DFT results

* Pd/Pd(100) (T = 600 K, F = 50 ML/s): PBE barriers and bonds in kinetic Monte Carlo log₁₀(N_isl/cm⁻²) 12.57, bare area fraction of the seed at θ = 1 ML 7.15 %